wurtzite HgS (P63mc), -1.2% uniaxial strain along [11-20] by PET-MAD-S 1.6 (machine-learned potential) → strain energy per atom 0.468 meV atom⁻¹, uniaxial stress (+ tensile, − compressive) -0.452 GPa
WZ GaAs, under uniaxial strain of +1.5% in the [0001] direction by MACE-MPA-0+D3(BJ) (machine-learned potential) → strain energy per atom 2.230 meV atom⁻¹, uniaxial stress (+ tensile, − compressive) 2.052 GPa
tetragonal Hg2SeTe (No. 115), under uniaxial strain of -1.5% in the [001] direction by LDA → strain energy per atom 0.415 meV atom⁻¹, uniaxial stress (+ tensile, − compressive) -0.271 GPa
Ge3Si (P-4m2), -3% biaxial strain in the (100) plane by Tersoff (force field) → strain energy per atom 24.19 meV atom⁻¹, mean in-plane stress σ∥ (positive = tensile) -6.155 GPa
Ni2AgCuAl2 (Amm2), +3.6% biaxial strain in the (001) plane by PET-MAD-S 1.6 (machine-learned potential) → strain energy per atom 27.80 meV atom⁻¹, mean in-plane stress σ∥ (positive = tensile) 7.584 GPa
Hf2Zr3C5 (R-3m), +1% biaxial strain in the (10-10) plane, other dimensions held by PET-OMat-S (machine-learned potential) → strain energy per atom 4.414 meV atom⁻¹, mean in-plane stress σ∥ (positive = tensile) 5.372 GPa
rhombohedral In2GaAlSb4 (No. 160), under uniaxial strain of -1.5% in the [11-20] direction by r2SCAN → strain energy per atom 1.642 meV atom⁻¹, uniaxial stress (+ tensile, − compressive) -1.082 GPa
MoSSe, sheet, uniaxial strain of +1.5% in the sheet plane, transverse to the shortest primitive vector, no Poisson relaxation by MACE-MPA-0 (machine-learned potential) → strain energy per atom 2.775 meV atom⁻¹, uniaxial stress (tension positive) 1.881 N/m
trigonal Hg4SSe3 (No. 156), (0001) biaxial strain, ε = -1.2% by AM05 → strain energy per atom 2.531 meV atom⁻¹, mean in-plane stress σ∥ (positive = tensile) -1.227 GPa
monoclinic W2GeSi3 (No. 8), (001) biaxial strain, ε = -3.6% by MACE-MPA-0 (machine-learned potential) → strain energy per atom 64.42 meV atom⁻¹, mean in-plane stress σ∥ (positive = tensile) -21.02 GPa
trigonal GeSi7C8 (No. 156), +2% axial strain along [0001] at fixed cross-section by PET-OMAD-S+D3(BJ) (machine-learned potential) → strain energy per atom 6.659 meV atom⁻¹, uniaxial stress (+ tensile, − compressive) 10.08 GPa
rock-salt CaS (Fm-3m), +1% uniaxial strain along [001] by B3LYP (remark: doubtful: it includes the strain energy of another functional's geometry) → strain energy per atom -0.233 meV atom⁻¹
hexagonal NiSe, (11-20) biaxial strain, ε = -1% by PET-MAD-S 1.6 (machine-learned potential) → strain energy per atom 1.058 meV atom⁻¹, mean in-plane stress σ∥ (positive = tensile) -1.194 GPa
Y2GeSiO7 (Pm), +1% biaxial strain in the (001) plane by MACE-MPA-0 (machine-learned potential) → strain energy per atom 1.665 meV atom⁻¹, mean in-plane stress σ∥ (positive = tensile) 1.900 GPa
PtSSe, sheet, in-plane strain: -1.5%, biaxial by r2SCAN → strain energy per atom 6.204 meV atom⁻¹, mean in-plane stress (σxx + σyy)/2 (negative in compression) -1.753 N/m
rhombohedral Ca2NI (No. 166), -3% axial strain along [11-20] at fixed cross-section by PBEsol+D3(BJ) → strain energy per atom 8.694 meV atom⁻¹, uniaxial stress (+ tensile, − compressive) -4.540 GPa